Computed values

## AlNb₄C₂As (11-20) [P-6m2], 8.0 Å thick film
HSE12s results
remark: doubtful: it includes the strain energy of another functional's geometry
surface energy: 2.63 J/m2